Computed values

## sapphire (Al2O3), Zn-Cl pair (Zn_Al–Cl_O), charge +1, spin 1/2, about C1 symmetry, nucleus: O with 3 Al at 1.82 to 1.92 Å, 2.68 Å from the atom with the most spin
HSE06 results
isotropic part of the ¹⁷O hyperfine tensor: -4.01 MHz
axial component of the ¹⁷O hyperfine tensor, (A∥ − A_iso)/2: -4.62 MHz
¹⁷O C_Q: 3.18 MHz
η_Q: 0.20
Voronoi spin population of the atom: 0.024 electrons
site-projected net spin of s character (PAW sphere): 0.001 electrons